## first intermediate in the aqueous cleavage of the Si-O bond of SiF3-OSiH3 (a cluster model of SiO2) by F⁻, 2 further explicit waters, etchant at 1 mol/L, associative path; at this point: adduct
B3LYP-D4/C-PCM results
Si–O distance to the leaving group: 1.659 Å